DFT results

compound & space group & case & functional & remark & ¹⁷O Fermi contact term [MHz] & anisotropic ¹⁷O hyperfine coupling constant b (A∥ = a + 2b) [MHz] & ¹⁷O nuclear quadrupole coupling e²Qq/h [MHz] & spin-up minus spin-down electron count in the atom's Voronoi cell [electrons] \\
\hline
beta-Ga2O3 & C2/m & S on O's site, charge +1, spin 1/2, on the O site with 3 Ga at a mean 1.91 Å, about C1 symmetry, nucleus: O with 3 Ga at 1.87 to 2.06 Å, 2.54 Å from the atom with the most spin & DD-PBE0 on HSE06 geometries & this charge is never the stable one & -76.3 & -42.6 & 3.93 & 0.257 \\
θ-Al2O3 & C2/m & vacancy of Al next to interstitial H, charge +1, spin 3/2, on the Al site with 4 O at a mean 1.77 Å, about Cs symmetry, nucleus: O with 3 Al at 1.80 to 1.94 Å, 4.76 Å from the atom with the most spin, mean of 2 alike & DD-PBE0 on HSE06 geometries & - & -15.9 & -26.7 & -6.87 & 0.482 \\